Ba1 Cu1 P1 in No. 194
functional: r²SCAN+rVV10
calculated band gap: 0.0 eV

Nb3SnBP in R3m
functional: r2SCAN
formation energy: -0.7 eV per atom

Ga1 Li1 Si1 Te4 in No. 82
functional: HSE06
net magnetic moment: 0.0 μB per atom

Be2 F5 Li1 in No. 20
functional: r²SCAN+rVV10
density: 2.29 g/cm³
energy above competing phases: 36 meV/atom
cohesive energy: 5.15 eV/atom

F7 Hf1 Y1 in No. 4
functional: r2SCAN
net magnetic moment: 0.0 μB per atom

Ag1 Cu1 Na4 Sb2 in No. 38
functional: r²SCAN+rVV10
formation energy: -0.4 eV per atom

Bi1 F1 S1 in No. 62
functional: HSE06
calculated least direct gap: 2.80 eV

pyrargyrite silver orthothioantimonite
functional: HSE06
calculated least direct gap: 2.14 eV

In1 Na2 Nb1 S4 in No. 121
functional: r²SCAN+rVV10
density: 3.34 g/cm³
energy above competing phases: 223 meV/atom
cohesive energy: 4.06 eV/atom

KSnF3 (potassium trifluorostannate(II)) in No. 59
functional: HSE06
calculated least direct gap: 4.67 eV

Cl1 O2 Os1 in No. 123, wavelength: 633, thickness: 20
functional: PBEsol
chroma C*: 8
share of sunlight that a flat surface absorbs: 18 %
transmittance of daylight through a film 20 nm thick: 33 %
width of the hyperbolic range of photon energy: 0.00 eV
contrast of the reflectance between polarisations at 633 nm: 30 points

Ru1 Sb1 in No. 191
functional: r2SCAN
density: 9.53 g/cm³
energy above competing phases: 257 meV/atom
cohesive energy: 4.38 eV/atom
states at Fermi level: 0.78 per eV per atom

LiNiO2 (lithium nickel dioxide) in No. 14
functional: r²SCAN+U
volume: 8 Å³ per atom

H2 O2 Sn1 in No. 43, wavelength: 1064
functional: at 1064 nm, r²SCAN carried to HSE06's gap by Miller's rule
phase-matched effective d at 1064 nm in the best direction: 0.00 pm/V
phase-matched d²/n³ at 1064 nm: 0.00 pm²/V²
powder's d at 1064 nm: 5.73 pm/V
largest d for like polarisations at 1064 nm: 10.75 pm/V

LiAsO2 (lithium metaarsenite) in No. 45
functional: r2SCAN
electronic permittivity: 3.05
lowest optical vibration at Γ: 61 cm⁻¹
highest vibration at Γ, with the longitudinal shift: 853 cm⁻¹

PbLuCuS3 in Cmcm
functional: r²SCAN, of the electrons alone, at long wavelengths
birefringence: 0.141
refractive index: 3.000